monoclinic HfO2 (P21/c) with compensating vacancies on 3.12% of the O sites and 12.5 cat.% Y successively filling adjacent cation planes perpendicular to the b axis of the polar phase, variable-cell relaxation to zero stress, Hf28Y4O62 supercell by r2SCAN+rVV10 (remark: not checked against measurements) -> tr(ε_∞)/3 4.46
polar Pca2₁ phase of ZrO2 with 3.12 cat.% Y and H on 1.56% of anion sites, 0 GPa, Zr31YO63H quasirandom supercell, single configuration by HSE (remark: not checked against measurements) -> tr(ε_∞)/3 4.67
(Y, Mo) co-doped monoclinic HfO2 (P21/c) with 12.5% Y and 6.25% Mo on the cation sites, 0 GPa, Hf26Y4Mo2O64 quasirandom supercell, single configuration by LDA (remark: not checked against measurements) -> tr(ε_∞)/3 5.25
polar orthorhombic (Pca21) Hf0.5Zr0.5O2 with Mg on 6.25% of the cation sites and W on 6.25% of the cation sites, stress-free, one quasi-random Hf14Zr14Mg2W2O64 cell by GGA-PBEsol (remark: not checked against measurements) -> tr(ε_∞)/3 5.40